SrPd<sub>2</sub>As<sub>2</sub> (space group I4/mmm) | DFT (PBEsol) | energy of formation: -0.80 eV/atom